First-principles data

We ran DFT-HSE06 on Sc2SiTe (space group I4_1/amd, #141) (temperature: 300, grain: 20) and found that its four-phonon scattering rate normalized to the total rate for heat-carrying phonons at room temperature (BTE at the HSE06 level) is 8.3 % and its Λ at κ_cum/κ_L = 0.5 (HSE06 phonon BTE, 300 K) is 40.3 nm. When KGaSb4 (space group Pnma) is calculated with DFT-r2SCAN, the V/N is 34 Å³/atom. When MgOHF (space group Pnma, #62) is calculated with DFT-r2SCAN, the bulk elastic modulus is 75 GPa. We ran r2SCAN+rVV10 on WSm3O6Cl3 (space group P6_3/m, #176) and found that its bulk elastic modulus is 117 GPa.